formula, symmetry, method, bulk elastic modulus [GPa]
Au2O4Sr, I41/a, r2SCAN+U, 109